DFT results

B2GP-PLYP-D3(BJ)//ωB97X-D3(BJ) run on gas-phase ion-pair formation e⁻ + BMe2(OSiH3) → BMe(OSiH3)⁺ + CH3⁻ + e⁻ (remark: not checked against measurements) finished: 0 K thermochemical limit for the reaction = 9.78 eV
scalar-relativistic CCSD(T) run on niobium–lanthanum neutral-atom pair in isolation, for the lowest-energy unrestricted determinant found (remark: unlike r2SCAN's) finished: twice the total spin projection (2S_z) at 1.2 Å = 0.00, twice the total spin projection (2S_z) at 1.4 Å = 2, twice the total spin projection (2S_z) at 1.5 Å = 2, twice the total spin projection (2S_z) at 1.6 Å = 2, twice the total spin projection (2S_z) at 1.8 Å = 2
HSE06 ΔSCF on r²SCAN geometries run on InGaZnO4 in the amorphous state, O atom (neighbours Ga at 1.85 Å (which has 4 O), In at 2.08 Å (3 O), In at 2.26 Å (6 O); 3.91 Å from the defect) at an O vacancy holding one H (charge -1; as H on metal; the missing O was bonded to 1 In and 3 Zn; nearest metals Zn at 1.7 Å, Zn at 1.9 Å, Zn at 2.6 Å, In at 3.1 Å and Ga at 3.3 Å) (remark: not checked against measurements; a learned potential made the glass; metals trap two of the electrons, and in HSE06 such forms are almost never as stable as charge +1; without the cell's charged background, about 0.2 eV higher per unit of positive charge) finished: O 1s core-level binding energy shift relative to the O average in the defect-free film = -1.03 eV
RPBE run on L12 Al3Sc (remark: not checked against measurements) finished: squared Drude plasma energy = 32.0 eV²
BEEF-vdW on rev-vdW-DF2 geometries run on clean tungsten (110) surface, ordered monolayer of the phosphonic acid C12H27O3P (R-PO(OH)2 → RPO3H* + ½ H2, R = dodecyl), 4.04 molecules/nm², 2 per cell (remark: this kind of calculation missed its lab check; such changes were mostly too negative) finished: work function shift ΔΦ on coating = -2.76 eV
scalar-relativistic r²SCAN run on iodine–tungsten neutral-atom pair in isolation, lowest electronic state identified finished: ε_HOMO(R = 0.4 Å) = -5.24 eV, ε_HOMO(R = 0.45 Å) = -4.97 eV, ε_HOMO(R = 0.5 Å) = -5.82 eV, ε_HOMO(R = 0.6 Å) = -4.17 eV, ε_HOMO(R = 0.7 Å) = -2.47 eV, ε_HOMO(R = 0.8 Å) = -2.98 eV
rev-vdW-DF2 with HSE06 band edges run on 3R-MoS2 (R3m, rhombohedral), Sb_Mo, using elemental reference phases for the atomic chemical potentials (remark: not checked against measurements) finished: midgap formation energy = 5.13 eV, energetically most favorable charge state, Fermi level halfway between VBM and CBM = -1 e
HSE run on tetragonal ZrO2, Sb_Zr, using elemental reference phases for the atomic chemical potentials (remark: a hybrid suits this metal reservoir poorly; not checked against measurements) finished: midgap formation energy = 7.00 eV, energetically most favorable charge state, Fermi level halfway between VBM and CBM = 1 e, defect formation energy ΔHD,q (q = +1, EF = EV) = 4.13 eV, defect formation energy ΔHD,q (q = -1, EF = EV) = 11.36 eV
r²SCAN+rVV10 run on TiN(100), bare before modification, with each of 1.4 N per nm² replaced by 3 Cl, reaction N(surface) + 3 HCl(g) → 3 Cl(surface) + NH3(g), 0.71 nm² slab cell (remark: not checked against measurements) finished: average ΔE of reaction over the coverage range from zero to the present coverage = -3.68 eV
PBEsol ΔSCF on r²SCAN+rVV10 geometries run on Si(100)-p(2×2) (clean, buckled dimers), Cl atom (in Cl2Hf; bonded to Hf; one of 2 alike) of reacted HfCl4 (split into Cl2Hf (on Si) and 2 × Cl (on Si)), areal coverage of 0.85 per square nanometer (remark: its lab check passed, but had no case like this; other products may be lower) finished: Cl 2p3/2 XPS peak position on a binding-energy scale zeroed at the adsorbate-free surface's vacuum level and calibrated with one measured line = 204.09 eV
HSE06 on r²SCAN geometries run on amorphous In-Ga-Zn-O (In:Ga:Zn = 2:1:2), O atom (neighbours In at 2.07 Å (which has 5 O), In at 2.07 Å (4 O), In at 2.09 Å (6 O); 3.92 Å from the defect) at an O vacancy holding one H (charge 0; as H on metal; the missing O was bonded to 1 In, 1 Ga and 1 Zn; nearest metals Ga at 1.8 Å, Zn at 1.9 Å, In at 2.7 Å, Zn at 3.0 Å and Zn at 3.3 Å) (remark: a learned potential made the glass; it may ionize in a larger cell; this form is never the stable one in HSE06) finished: s contribution to the local spin moment in the PAW sphere = 0.007 electrons, p-orbital spin population in the atom's PAW sphere = 0.049 electrons
PBE0-D3(BJ)//ωB97X-D3(BJ) run on removal of one hydrogen atom from an isolated AsHBr2 molecule to leave AsBr2 (remark: not checked against measurements) finished: bond dissociation energy D_0 = 2.64 eV
r²SCAN run on Al-doped polar orthorhombic ZrO2 (Pca2₁) with Al on 6.25% of cation sites and charge-compensating vacancies on 1.56% of O sites, (001) epitaxial film, biaxial strain of -1%, alloy modelled by one Zr30Al2O63 SQS, spatially uniform switching by oxygen transit through the metal planes, via Pbcm (remark: the same calculation in r2SCAN+rVV10 missed its lab check; real films switch at far lower fields) finished: forward-switching intrinsic Ec, from the steepest gradient of the energy–polarization path = 16.7 MV/cm, intrinsic coercive field from max. dE/dP along the path, backward switching = 12.3 MV/cm
ωB97M-V//ωB97X-D3(BJ) run on gaseous Ge(OMe)⁻, anion of: methoxogermanium finished: spin multiplicity of the ground state = 3
rev-vdW-DF2 run on OH* + * → H* + O* on Rh(111), with * a surface site (remark: not checked against measurements) finished: ΔE of reaction with adsorbates at infinite separation = -0.29 eV
HSE06-D3//r²SCAN+rVV10 run on HCOOH adsorbed on a bare Cu2O(111) slab, coverage 0.81 × 10¹⁴ cm⁻², molecular state (remark: partly dissociated, with a bond stretched by over 18%) finished: E_slab+ads − E_slab − E_ads,free = -1.65 eV
r²SCAN+rVV10 run on otherwise H-covered 4H-SiC(0001), reaction SiHCl3(g) → SiCl3* + H* (dissociative adsorption) at two neighbouring top atoms (bare Si and bare Si), 0.98 nm² cell (remark: its electronic state is in doubt) finished: qB(reacting H, TS) = -0.64 e
HSE run on Si on Mo's site in free-standing monolayer 2H-MoTe2 (remark: a lower bound, as the guest's own compounds aren't counted; not checked against measurements) finished: neutral defect formation energy (Mo-rich, Si from diamond-structure Si) = 3.09 eV, neutral defect formation energy (Te-rich, Si from diamond-structure Si) = 2.09 eV
DD-RSH-CAM run on zinc blende Ge0.5Si0.5, Ta_Ge finished: shortest Ta–Si bond length, q = +1 = 2.46 Å, Ta dopant offset from the lattice site at q = +1 = 0.83 Å, shortest Ta–Si bond length, q = 0 = 2.46 Å, Ta dopant offset from the lattice site at q = 0 = 0.20 Å, shortest Ta–Si bond length, q = -1 = 2.45 Å, Ta dopant offset from the lattice site at q = -1 = 0.08 Å
r²SCAN run on O vacancy with added Cl near the amorphous SiO2/amorphous InGaZnO4 interface, in the amorphous InGaZnO4, 1.2 Å away from interface 2 (remark: one site in one model; shallow levels aren't counted) finished: Fermi-level-independent charge state in the band gap of amorphous InGaZnO4 = 1 e
rev-vdW-DF2 run on reaction Al(EtCp)* → Al* + (EtCp)* on Al/Ni-terminated NiAl(110) (remark: this method puts whole depositions too far uphill) finished: ΔE of reaction with adsorbates at infinite separation = 1.31 eV
GGA-PBEsol run on tetragonal (P42/nmc) phase of Hf0.5Zr0.5O2 with cation-site V on 6.25% of cation sites and anion-site N on 3.12% of anion sites, cell and ions relaxed to zero stress, single Hf15Zr15V2O62N2 SQS cell (remark: not checked against measurements) finished: minimum pseudocubic lattice parameter = 5.050 Å, intermediate edge length of the pseudocubic cell = 5.058 Å, longest pseudocubic axis = 5.191 Å
scalar-relativistic CCSD(T) run on nickel–bismuth neutral-atom pair in isolation, lowest-energy electronic solution found, classical scattering integral over the repulsive part of the pair potential, energy as ECM (remark: not checked against measurements; less sure, as one determinant describes the pair poorly) finished: momentum-transfer cross section at 100 eV = 4.72 Å², momentum-transfer cross section at 300 eV = 3.07 Å²
PBEsol + Landauer transport run on Σ7 (0001) twist grain boundary in hcp Ru (remark: the same calculation in r2SCAN missed its lab check) finished: areal resistance = 0.626 fΩ m², average electron reflection coefficient = 51.2 %, Landauer conductance per unit cross-sectional area = 0.8184 ×10¹⁵ S/m²